{"formula": "Ti2NiAu", "sg": "P4mm", "xc": "GGA-PBEsol", "compression modulus [GPa]": 162}
{"formula": "PdNiSb4", "sg": "P21/c", "xc": "rVV10", "average DOS within approximately ±0.4 eV of the Fermi level [states/eV per atom]": 0.458}
{"formula": "Cs2Na2SeTe", "sg": "P4mm", "xc": "GGA-PBEsol", "unit-cell parameter a [Å]": 5.081, "cell parameter along the c axis [Å]": 8.325, "crystallographic density D_x [g/cm³]": 4.005, "⟨d_NN⟩ [Å]": 3.246, "mean separation ⟨d⟩ between cesium and its 9 closest neighbors [Å]": 3.818}
{"formula": "Zr8Cu", "sg": "I4/mmm", "xc": "HSE", "average DOS within approximately ±0.2 eV of the Fermi level [states/eV per atom]": 0.987}
{"formula": "La2Zr2GeO9", "sg": "C2/m", "case": "N substituting for O (site 3 of 7), 1 in 18", "xc": "r²SCAN+D3(BJ)-ATM", "substitution energy E_sub [eV]": 4.95}
{"formula": "Hf2NbC3", "sg": "I4/mmm", "case": "neutral Nb-on-Hf antisite, 30-atom cell", "xc": "GGA-PBEsol", "average DOS within approximately ±0.4 eV of the Fermi level [states/eV per atom]": 0.262}
{"formula": "Hf2CrN3", "sg": "I4/mmm", "case": "(001) surface, 6.6 Å film", "xc": "GGA-PBEsol", "workfunction [eV]": 2.52}
{"formula": "ScAuSnS2Se", "sg": "Cmcm", "case": "(010) surface, 14.0 Å film", "xc": "GGA-PBEsol", "calculated minimum direct band gap [eV]": 1.319}
{"formula": "orthorhombic Cu2Te", "sg": "Cmcm", "case": "neutral missing Cu atom (v(Cu)) (11-fold site), Te-rich case, periodic cell with 36 atoms", "xc": "HSE06+D3(BJ)", "remark": "doubtful: it includes the strain energy of another functional's geometry", "E_f [eV]": 0.77}
{"formula": "Mo2S2SeTe", "case": "two-dimensional (2D) nanosheet", "xc": "r²SCAN+rVV10", "calculated largest gap near E_F [eV]": 1.549, "calculated E_LUMO − E_HOMO [eV]": 1.549}
{"formula": "tetragonal Nb2Co2In(101) slab", "sg": "P4/mbm", "case": "thickness t = 4.2 Å", "xc": "GGA-PBEsol", "workfunction [eV]": 3.76}
{"formula": "Y2CF2", "sg": "P-3m1", "case": "(11-20) surface, 10.9 Å film", "xc": "HSE", "E_surf [J/m^2]": 1.53}
{"formula": "TaNb4Si3", "sg": "I4/mcm", "case": "(100) surface, 10.0 Å film", "xc": "HSEsol", "calculated electronic band gap [eV]": 0.00}
{"formula": "orthorhombic Cd2HgS3(010) slab", "sg": "Cmc21", "case": "thickness t = 3.6 Å", "xc": "GGA-PBEsol", "calculated electronic band gap [eV]": 1.56}
{"formula": "orthorhombic In2GaP3", "sg": "Pmn21", "case": "Ga-site Si (Si(Ga)), 1 out of 4", "xc": "DFT-LDA", "remark": "doubtful: it includes the strain energy of another functional's geometry", "substitution energy E_sub [eV]": 1.03}
{"formula": "ScSiSe3", "case": "Tl substituting for Si in a sheet, 1 in 8", "xc": "HSE", "ionization energy [eV]": 6.19}
{"formula": "TaPt2Si3", "sg": "Pmc21", "case": "(110) surface, 10.0 Å film", "xc": "HISS", "workfunction [eV]": 4.94}
{"formula": "tetragonal YB2C2(101) slab", "sg": "I4/mcm", "case": "thickness t = 10.6 Å", "xc": "GGA-PBEsol", "workfunction [eV]": 3.30}
{"formula": "tetragonal TiVCrMn(110) slab", "sg": "P4mm", "case": "thickness t = 8.2 Å", "xc": "r²SCAN", "remark": "doubtful: the cells may be in different spin or electronic states, so their differences needn't come from the stated change", "workfunction [eV]": 4.67}
{"formula": "kesterite-type Cu2ZnGeTe4", "case": "Cu-site Ti (Ti(Cu)) (site 2 of 2), 1 out of 8", "xc": "r²SCAN", "unit-cell parameter a [Å]": 6.079, "cell parameter along the c axis [Å]": 12.09, "mean distance between the dopant and its 4 nearest neighbours [Å]": 2.631, "change in average atomic volume [%]": 2.728}
{"formula": "Cd7ZnS7Te", "sg": "R3m", "case": "neutral Cd vacancy (site 6 of 7), 48-atom cell, from the pure elements", "xc": "PBEsol+D3", "remark": "doubtful: it includes the strain energy of another functional's geometry", "E_f [eV]": 3.96}
{"formula": "tetragonal Pt5Au4(110) slab", "sg": "I4/mmm", "case": "thickness t = 12.0 Å", "xc": "EAM (force field)", "E_surf [J/m^2]": 0.52}
{"formula": "Mg3Ag4Al", "sg": "I4/mmm", "case": "Ca substituting for Mg (14-fold site), 1 in 15", "xc": "mBEEF", "average DOS within approximately ±0.4 eV of the Fermi level [states/eV per atom]": 0.246}
{"formula": "rhombohedral Mo2Mn3Fe", "sg": "R-3m", "xc": "r²SCAN", "remark": "doubtful", "cell volume per atom [A^3/atom]": 12.4}
{"formula": "rhombohedral Zr5C3N2", "sg": "R-3m", "case": "neutral missing Zr atom (v(Zr)) (site 2 of 3), 40-atom simulation cell, with respect to the elemental phases", "xc": "r²SCAN", "E_f [eV]": 5.96}
{"formula": "Cd2Hg3S2Te3", "sg": "R3m", "case": "(11-20) surface, 8.8 Å film", "xc": "SevenNet-0 (machine-learned potential)", "E_surf [J/m^2]": 0.08}
{"formula": "HfPtNiZn", "sg": "F-43m", "xc": "GGA-PBEsol", "compression modulus [GPa]": 184}
{"formula": "trigonal SbTe", "sg": "P-3m1", "xc": "HSE06+D3(BJ)", "calculated E_LUMO − E_HOMO [eV]": 0.035}
{"formula": "cubic SrPb3", "sg": "Pm-3m", "xc": "optB88-vdW", "compression modulus [GPa]": 36}
{"formula": "hexagonal BaMo3Se3(10-10) slab", "sg": "P63/m", "case": "thickness t = 7.7 Å", "xc": "HSE", "remark": "doubtful", "workfunction [eV]": 2.55}
{"formula": "orthorhombic BaNiO2(100) slab", "sg": "Cmcm", "case": "thickness t = 5.6 Å", "xc": "HSE", "remark": "doubtful: it includes the strain energy of another functional's geometry", "E_surf [J/m^2]": 1.06}
{"formula": "orthorhombic Cu2SiSeTe2", "sg": "Cmc21", "xc": "GGA-PBEsol", "remark": "doubtful: the gap is so narrow that the bands may be inverted", "effective mass of electrons [m₀]": 0.39}